Calculations on RbAlF4 [I-42m] with PBE yield a ΔHf of -3.3 eV/atom. With r2SCAN, we obtain for RaIr₄B₄ [P4₂/n, no. 86] a ΔHf of -0.3 eV/atom. Calculations on Ba₂CaCuCr₂F₁₄ [C2/c, no. 15] with r²SCAN+U yield a ΔHf of -3.5 eV/atom. With r2SCAN, we obtain for LiMg2B [P-3m1] a ΔHf of -0.1 eV/atom. Calculations on ZrCo₂CuB₂ [Cmmm, no. 65] with r2SCAN yield a ΔHf of -0.3 eV/atom. Calculations on Ba₃Mg₂(CO₃)₄(C₂O₄) [P-1, no. 2] with PBE0 yield a ΔHf of -2.1 eV/atom. With HSEsol, we obtain for BaHgO2 [R-3m] a ΔHf of -1.7 eV/atom. Calculations on TlSbO₂ [Imma, no. 74] with HSE06+D3 yield a ΔHf of -1.0 eV/atom. With r²SCAN+rVV10, we obtain for Th(SO₄)₂ [I-4m2, no. 119] a ΔHf of -2.3 eV/atom. Experiment gives Th(SO4)2 (phase not stated) a formation enthalpy of -2542.6 kJ/mol (298 K). With r²SCAN+rVV10, we obtain for CdAs [P4₂/mnm, no. 136] a ΔHf of -0.1 eV/atom. With r2SCAN, we obtain for TlCuFeS₂ [Cc, no. 9] a ΔHf of -0.4 eV/atom. Calculations on AcPt₂ [I4₁/amd, no. 141] with r2SCAN yield a ΔHf of -1.1 eV/atom. Calculations on LuNi₄In [F-43m, no. 216] with PBE yield a ΔHf of -0.4 eV/atom. With PBE, we obtain for Cs2NaCrF6 [R-3m] a ΔHf of -2.8 eV/atom. With r2SCAN, we obtain for GdNi₂B₂ [I4/mmm, no. 139] a ΔHf of -0.4 eV/atom. Calculations on chalcopyrite MgSnP₂ with r2SCAN yield a ΔHf of -0.4 eV/atom.